At the r2SCAN level, NdNi₂In (Pmma, no. 51) shows a mean net atomic charge of Nd from Bader analysis of 1.37 e, a mean net atomic charge of Ni from Bader analysis of -0.48 e and a mean net atomic charge of In from Bader analysis of -0.40 e.
At the r2SCAN level, trimagnesium diarsenide (Mg₃As₂) (Ia3̄, no. 206) shows a magnesium electric field gradient (Vzz) of -0.96 ×10²¹ V/m², a Mg quadrupolar asymmetry parameter ηQ of 0.71, a magnitude of the Mg quadrupole coupling constant of 4.60 MHz and a highest nuclear quadrupole resonance frequency of magnesium of 1.28 MHz.